Computed values

PET-MAD-S 1.6 (machine-learned potential) gives Bi2AgF8 (space group C2/m, no. 12) a shear modulus (Hill average) of 24.40 GPa, a Young's modulus (Hill average) of 63.20 GPa, a Poisson's ratio (Hill average) of 0.295, a longitudinal speed of sound in a polycrystal of 3.333 km/s, a transverse speed of sound in a polycrystal of 1.796 km/s and an elastic Debye temperature of 250.5 K. rVV10 predicts that C10H10Cl2CdN6O2 (space group P-1) has a shear modulus (Hill average) of 8.70 GPa, a Young's modulus (Hill average) of 23.06 GPa and a Poisson's ratio (Hill average) of 0.324. PET-OMat-S (machine-learned potential) gives MgTiZn (space group P4/nmm) a shear modulus (Hill average) of 36.01 GPa, a Young's modulus (Hill average) of 90.82 GPa, an elastic constant C11 of 88.51 GPa, an elastic constant C12 of 46.36 GPa, an elastic constant C13 of 52.93 GPa and an elastic constant C33 of 89.11 GPa. PET-MAD-S 1.6 (machine-learned potential) gives CuRu5Nb4 (space group C2/m, no. 12) a shear modulus (Hill average) of 75.87 GPa, a Young's modulus (Hill average) of 202.4 GPa, a Poisson's ratio (Hill average) of 0.334, a longitudinal speed of sound in a polycrystal of 5.460 km/s, a transverse speed of sound in a polycrystal of 2.727 km/s and an elastic Debye temperature of 366.8 K. PET-MAD-S 1.6 (machine-learned potential) gives ordered Mg0.5Zn0.375Cd0.125S (space group C2, no. 5) a shear modulus (Hill average) of 24.45 GPa, a Young's modulus (Hill average) of 65.14 GPa, a Poisson's ratio (Hill average) of 0.332, a longitudinal speed of sound in a polycrystal of 5.553 km/s, a transverse speed of sound in a polycrystal of 2.783 km/s and an elastic Debye temperature of 332.8 K. PET-MAD-S 1.6 (machine-learned potential) gives ordered AlAs0.4Sb0.6 (space group R3m, no. 160) a shear modulus (Hill average) of 31.18 GPa, a Young's modulus (Hill average) of 78.94 GPa, an elastic constant C11 of 100.5 GPa, an elastic constant C12 of 35.39 GPa, an elastic constant C13 of 29.82 GPa and an elastic constant C33 of 115.0 GPa. PET-OMat-S (machine-learned potential) gives WVCr2N4 (space group P3m1, no. 156) a shear modulus (Hill average) of 55.96 GPa, a Young's modulus (Hill average) of 155.8 GPa, an elastic constant C11 of 345.8 GPa, an elastic constant C12 of 244.6 GPa, an elastic constant C13 of 183.3 GPa and an elastic constant C33 of 286.7 GPa. SevenNet-0 (machine-learned potential) predicts that EuZnSbF (space group P4/nmm) has a shear modulus (Hill average) of 15.42 GPa, a Young's modulus (Hill average) of 42.02 GPa, an elastic constant C11 of 86.01 GPa, an elastic constant C12 of 43.40 GPa, an elastic constant C13 of 37.62 GPa and an elastic constant C33 of 59.57 GPa. PET-MAD-S 1.6 (machine-learned potential) gives Cs4Rb2SbP (space group P-6m2) a shear modulus (Hill average) of 5.20 GPa, a Young's modulus (Hill average) of 13.55 GPa, an elastic constant C11 of 18.10 GPa, an elastic constant C12 of 10.37 GPa, an elastic constant C13 of 4.82 GPa and an elastic constant C33 of 26.67 GPa. SevenNet-0 (machine-learned potential) predicts that SnCaS3 (space group Pm-3m, no. 221) (P = 12 GPa) has a shear modulus (Hill average) of 31.01 GPa, a Young's modulus (Hill average) of 85.08 GPa, an elastic constant C11 of 217.9 GPa, an elastic constant C12 of 57.07 GPa, an elastic constant C44 of 14.28 GPa and a Poisson's ratio (Hill average) of 0.372. MACE-MPA-0 (machine-learned potential) predicts that InScY2Na4Te8 (space group C2/m, no. 12) has a shear modulus (Hill average) of 15.44 GPa, a Young's modulus (Hill average) of 38.66 GPa, a Poisson's ratio (Hill average) of 0.252, a longitudinal speed of sound in a polycrystal of 3.117 km/s, a transverse speed of sound in a polycrystal of 1.795 km/s and an elastic Debye temperature of 188.1 K. MACE-MPA-0 (machine-learned potential) predicts that SnPt6Nb (space group P4/mmm, no. 123) has a shear modulus (Hill average) of 60.44 GPa, a Young's modulus (Hill average) of 165.5 GPa, an elastic constant C11 of 301.5 GPa, an elastic constant C12 of 175.6 GPa, an elastic constant C13 of 169.8 GPa and an elastic constant C33 of 271.8 GPa.